DFT results

Ta$_{2}$Pd$_{9}$Ag (P4/mmm, #123)
functional: r2SCAN
imaginary dielectric function ε$_{2}$ (interband only) at 0.5 eV: 13
imaginary dielectric function ε$_{2}$ (interband only) at 0.75 eV: 12
imaginary dielectric function ε$_{2}$ (interband only) at 1 eV: 27
imaginary dielectric function ε$_{2}$ (interband only) at 1.25 eV: 39
imaginary dielectric function ε$_{2}$ (interband only) at 1.5 eV: 36
imaginary dielectric function ε$_{2}$ (interband only) at 2 eV: 41

ScRu$_{2}$Sb (Fm-3m, #225)
functional: r2SCAN
imaginary dielectric function ε$_{2}$ (interband only) at 3 eV: 23
imaginary dielectric function ε$_{2}$ (interband only) at 5 eV: 14

La$_{4}$CuAl$_{3}$ (P4/mmm, #123)
functional: r2SCAN
imaginary dielectric function ε$_{2}$ (interband only) at 3 eV: 10
imaginary dielectric function ε$_{2}$ (interband only) at 5 eV: 5.8

ZrRh$_{4}$Zn$_{2}$Ga (P4/mmm, #123)
functional: r2SCAN
imaginary dielectric function ε$_{2}$ (interband only) at 0.5 eV: 25
imaginary dielectric function ε$_{2}$ (interband only) at 0.75 eV: 26
imaginary dielectric function ε$_{2}$ (interband only) at 1 eV: 23
imaginary dielectric function ε$_{2}$ (interband only) at 1.25 eV: 24
imaginary dielectric function ε$_{2}$ (interband only) at 1.5 eV: 24
imaginary dielectric function ε$_{2}$ (interband only) at 2 eV: 20

Ba$_{2}$ZnAl$_{2}$ (Immm, #71)
functional: r2SCAN
imaginary dielectric function ε$_{2}$ (interband only) at 3 eV: 12
imaginary dielectric function ε$_{2}$ (interband only) at 5 eV: 5.1

AcPd$_{4}$Cd (F-43m, #216)
functional: r2SCAN
imaginary dielectric function ε$_{2}$ (interband only) at 0.5 eV: 20
imaginary dielectric function ε$_{2}$ (interband only) at 0.75 eV: 20
imaginary dielectric function ε$_{2}$ (interband only) at 1 eV: 37
imaginary dielectric function ε$_{2}$ (interband only) at 1.25 eV: 39
imaginary dielectric function ε$_{2}$ (interband only) at 1.5 eV: 25
imaginary dielectric function ε$_{2}$ (interband only) at 2 eV: 28

L1₀-ordered AgAu
functional: r2SCAN
imaginary dielectric function ε$_{2}$ (interband only) at 0.5 eV: 16
imaginary dielectric function ε$_{2}$ (interband only) at 0.75 eV: 8.5
imaginary dielectric function ε$_{2}$ (interband only) at 1 eV: 6.6
imaginary dielectric function ε$_{2}$ (interband only) at 1.25 eV: 7.3
imaginary dielectric function ε$_{2}$ (interband only) at 1.5 eV: 3.9
imaginary dielectric function ε$_{2}$ (interband only) at 2 eV: 1.2

Sc$_{2}$AuSn (I4/mmm, #139)
functional: r2SCAN
imaginary dielectric function ε$_{2}$ (interband only) at 0.5 eV: 40
imaginary dielectric function ε$_{2}$ (interband only) at 0.75 eV: 36
imaginary dielectric function ε$_{2}$ (interband only) at 1 eV: 22
imaginary dielectric function ε$_{2}$ (interband only) at 1.25 eV: 15
imaginary dielectric function ε$_{2}$ (interband only) at 1.5 eV: 11
imaginary dielectric function ε$_{2}$ (interband only) at 2 eV: 9.1

Sr$_{3}$Cu$_{2}$Ag$_{4}$ (C2/m, #12)
functional: r2SCAN
imaginary dielectric function ε$_{2}$ (interband only) at 3 eV: 4.9
imaginary dielectric function ε$_{2}$ (interband only) at 5 eV: 2.2

Ca6Si2ON (Fm-3m)
functional: r2SCAN
imaginary dielectric function ε$_{2}$ (interband only) at 3 eV: 6.6
imaginary dielectric function ε$_{2}$ (interband only) at 5 eV: 7.0

Au$_{2}$SbSe (Cm, #8)
functional: r2SCAN
imaginary dielectric function ε$_{2}$ (interband only) at 3 eV: 15
imaginary dielectric function ε$_{2}$ (interband only) at 5 eV: 7.6

Sc$_{4}$Mg$_{3}$Rh (P4/mmm, #123)
functional: r2SCAN
imaginary dielectric function ε$_{2}$ (interband only) at 0.5 eV: 59
imaginary dielectric function ε$_{2}$ (interband only) at 0.75 eV: 33
imaginary dielectric function ε$_{2}$ (interband only) at 1 eV: 26
imaginary dielectric function ε$_{2}$ (interband only) at 1.25 eV: 21
imaginary dielectric function ε$_{2}$ (interband only) at 1.5 eV: 17
imaginary dielectric function ε$_{2}$ (interband only) at 2 eV: 12